Simulation summary

Calculations on Ta_Ti-doped cubic SrTiO3 (Pm-3m) at 12.5% Ti-site occupancy (2.1×10^21 cm^-3) (periodic array of neutral dopants, at the undoped r2SCAN lattice, no spin-orbit coupling) with r²SCAN (remark: not checked against measurements; forms that distort the whole host were lower) yield a centroid of the Ta d resonance in the conduction band with respect to the VBM of 5.38 eV, a lower edge of the resonant Ta d level in the CB with respect to the VBM of 5.00 eV, an upper edge of the Ta d level in the conduction band relative to the VBM of 5.76 eV, a degree of filling of the Ta d-derived band lying in the conduction band of 0.0 % and a projection of the conduction-band Ta d level onto the Ta atom of 57 %.